Computed values

Formula  Space group  Functional  Remark  Net moment [μB/atom]
K$_2$EuSiSe$_5$  P2$_1$/c  rVV10  in its own antiferromagnetic order  0.0
EuIr2Si2  I4/mmm  AM05  -  1.3